Calculated properties

compound & space group & theory & remark & energy relative to the composition-weighted average of LaCN$_{2}$Br and LaCN$_{2}$I in their P21/m forms [meV per atom] \\
\hline
La2C2N4IBr & Pm & LDA & doubtful: it includes the strain energy of another functional's geometry & 6.208 \\